First-principles data

We ran r2SCAN ΔSCF on r2SCAN+rVV10 geometries on a surface Hf atom (bonded to 6 O, and to Cl of the adsorbate; 1.9 Å below the adsorbate-free surface's top heavy atom; one of 2 alike) beside reacted SiCl4 (split into Cl3Si (on Hf and O) and Cl (with no bond to the surface)) on hydroxylated monoclinic (-111) HfO2 with surface densities of 2.3 × 10¹⁴ cm⁻² terminal OH, 2.3 × 10¹⁴ cm⁻² bridging OH and 2.3 × 10¹⁴ cm⁻² H2O (coverage 0.76 per nm²) (remark: its lab check passed, but had no case like this; other products may be lower; less sure for a transition metal in a compound) and found that its ΔE_B(Hf 4f7/2) relative to the substrate line is 0.26 eV, its initial-state contribution to the Hf 4f7/2 core-level shift relative to the substrate peak is 0.18 eV and its final-state component of the Hf 4f7/2 CLS (referenced to the substrate line) is 0.08 eV.